* Ga2ZnV in I-4m2: PET-OMAD-S (machine-learned potential) V/N 14.0 A^3/atom
* LaAmI6 in P-3, 2 + 2 superlattice: HISS largest local magnetic moment (spin contribution) 5.946 μB
* FeNi2W in P4/mmm: GGA-PBEsol E_f -0.06 eV/atom
* SnGaHf4 in P4/mcc, 1/1 SL: r²SCAN average nearest-neighbor distance 2.795 Å, lattice parameter along the a axis 6.787 Å, unit-cell parameter c 5.413 Å, mean Sn–neighbor distance (10 nearest neighbors) 2.930 Å, mean Ga–neighbor distance (10 nearest neighbors) 2.812 Å
* InKO2 in P63/mmc: SevenNet-0 (machine-learned potential) Voigt–Reuss–Hill shear modulus 39.40 GPa, E_VRH 102.2 GPa, elastic stiffness c11 162.2 GPa, elastic stiffness c12 70.94 GPa, elastic stiffness c13 37.86 GPa, elastic stiffness c33 145.9 GPa
* MnMgSe2 in P4/nmm, 2/2 SL: PBEsol+DMFT (remark: not the ground state) calculated band gap E_g 1.76 eV
* IrPdTi2SiGe in Pm, 1/1 SL: HSE E_f -0.92 eV/atom
* NiNbGe in Pnma: r²SCAN V/N 14.1 A^3/atom
* CeSeBr in P4/nmm: GGA-PBEsol net spin moment 0.32 μB/atom
* VNbC2 in Pmmm, 3/3 SL: rMS-RPBEl E_f -0.48 eV/atom
* NiCoHf2 in P21/m: r²SCAN density of states within about 0.4 eV of the Fermi energy 0.711 states/eV per atom
* TiHfS4 in P-3m1, 1/1 SL: HSE06+D3 m_h* (harmonic average over directions) 0.284 m_0
* BaSrGa6Al2 in P4mm, 1 + 1 superlattice: MACE-MPA-0 (machine-learned potential) V/N 22.7 A^3/atom
* full-Heusler Ru2VSi: AM05 (remark: not the ground state; doubtful: it includes the strain energy of another functional's geometry) E_f -0.60 eV/atom
* Al2SeSBr2 in Pm: evGW0@r²SCAN absorption edge at α = 10 μm⁻¹ 6.389 eV, reflectivity R(λ = 589 nm) 10.75 %, n(589 nm) 1.976, optical constant k at λ = 589 nm 0.000, n(193 nm) 2.697, optical constant k at λ = 193 nm 0.162
* WVTa4 in Pmmm, 2/2 SL: GGA-PBEsol E_f -0.01 eV/atom